Computed values

Task: estimate the r²SCAN+SOC result for monoclinic Pt$_{4}$CuGa(100) surface in C2/m (11.0 Å film) (remark: doubtful: it includes the strain energy of another functional's geometry).
Answer: surface energy 1.81 J/m²

Task: estimate the r²SCAN result for a neutral P-on-Sb antisite defect (P$_{Sb}$) in monoclinic GaAlPSb in P2/m (32-atom cell, from the pure elements).
Answer: formation energy -0.93 eV

Task: estimate the r²SCAN result for trigonal CoAuIn(11$\bar{2}$0) surface in P3m1 (8.9 Å film).
Answer: net magnetic moment 0.58 μB per atom

Q: What does HISS give for cubic Cu$_{4}$Sn$_{3}$Pb$_{5}$ in P$\bar{4}$3m?
A: The volume is 24.1 Å³ per atom.

Q: What does HSE06 give for B8 MgTe?
A: The lattice constant a is 4.196 Å and the lattice constant c is 6.830 Å.

Task: estimate the LDA result for orthorhombic MgSn$_{2}$Sb$_{2}$(100) surface in Cmc2$_{1}$ (7.1 Å film) (remark: doubtful: it includes the strain energy of another functional's geometry).
Answer: surface energy 0.59 J/m²

Task: estimate the r²SCAN result for a neutral Au vacancy in NiAu2Sb6 in P-31m (27-atom cell).
Answer: density of states within about 0.4 eV of the Fermi level 0.431 states/eV per atom

Q: What does PBEsol give for orthorhombic SrMg$_{2}$CrN$_{4}$ in Pmn2$_{1}$ (remark: without LO-TO splitting)?
A: The highest zone-center phonon frequency is 882 cm⁻¹.

Task: estimate the optB88-vdW result for Mo-site Cu (Cu$_{Mo}$) in trigonal Mo$_{2}$C in P$\bar{3}$1m (1 in 18).
Answer: density of states within about 0.4 eV of the Fermi level 0.586 states/eV per atom

Task: estimate the HSE06 result for tetragonal Ba$_{3}$In$_{2}$O$_{4}$S$_{2}$ in I4/mmm.
Answer: calculated band gap 1.40 eV

Q: What does TM give for hexagonal Co$_{2}$Al$_{5}$ in P6$_{3}$/mmc (remark: doubtful: it includes the strain energy of another functional's geometry)?
A: The formation energy is -0.43 eV per atom.
In the lab, Co2Al5 (P63/mmc) shows a formation enthalpy of -70 kcal/mol (hexagonal).

Task: estimate the r²SCAN result for tetragonal TiTaNb$_{2}$N$_{4}$(110) surface in P4mm (6.5 Å film).
Answer: surface energy 1.50 J/m²

Task: estimate the HSE06 result for monoclinic ScNbO$_{4}$(010) surface in C2/c (10.5 Å film).
Answer: mean distance to the nearest neighbour 1.909 Å, distance between the film's outermost nuclei 9.953 Å and shortest distance between two atoms 1.840 Å

Q: What does HSE06 give for orthorhombic BaSrO$_{4}$ in Pmmm?
A: The density is 4.732 g/cm³, the mean distance to the nearest neighbour is 1.870 Å, the mean distance from Sr to its 8 nearest neighbours is 2.659 Å and the mean distance from Ba to its 8 nearest neighbours is 2.662 Å.

Q: What does mBJ give for Mg4HfSnO8 in F-43m?
A: The calculated widest gap near the Fermi level is 4.626 eV and the calculated gap between filled and empty levels is 4.626 eV.

Q: What does MACE-MPA-0+D3(BJ) (machine-learned potential) give for S-site N (N$_{S}$) (site 6 of 6) in monoclinic HfTiS$_{3}$Se in Cm (1 in 18)?
A: The substitution energy is 0.86 eV.

Task: estimate the r²SCAN result for Sn substituting for Ti in Ti3Ag3S8 in R-3m (1 in 6).
Answer: density of states within about 0.4 eV of the Fermi level 0.290 states/eV per atom

Q: What does vdW-DF3-opt2 give for monoclinic Ba$_{3}$Sc$_{2}$Bi$_{4}$(110) surface in C2/m (13.8 Å film)?
A: The calculated band gap is 0.49 eV.

Task: estimate the HSE06 result for a neutral Mg monovacancy (V$_{Mg}$) in triclinic MgGe$_{2}$I$_{6}$ in P$\bar{1}$ (36-atom cell, from the pure elements) (remark: doubtful: it includes the strain energy of another functional's geometry).
Answer: formation energy 4.48 eV

Task: estimate the r²SCAN result for Si-site Bi (Bi$_{Si}$) (6-fold site) in hexagonal Pt$_{2}$Si$_{3}$ in P6$_{3}$/mmc (4.17% Bi).
Answer: lattice constant a 3.943 Å, lattice constant c 12.09 Å, mean distance from the doped site to its 6 nearest neighbours 2.778 Å and change in volume per atom 2.399 %

Q: What does PBEsol+D3(BJ) give for a sheet of InGa5Te4S2 in Cm (2 layers) (remark: doubtful)?
A: The ionization potential is 5.18 eV.

Q: What does N12-SX give for tetragonal Sr$_{4}$CaO$_{5}$(001) surface in I4/m (5.1 Å film) (remark: doubtful: it includes the strain energy of another functional's geometry)?
A: The surface energy is 0.53 J/m².

Task: estimate the LDA result for cubic Ba$_{2}$CaFeO$_{6}$(110) surface in Fm$\bar{3}$m (11.5 Å film).
Answer: density of states within about 0.2 eV of the Fermi level 0.503 states/eV per atom, spin polarisation near the Fermi level -60.90 % and largest spin moment on one atom 2.210 μB

Q: What does HSEsol give for the (100) surface of Cs2TeCl4Br2 in I4/mmm (15.1 Å film)?
A: The calculated smallest direct gap is 3.306 eV.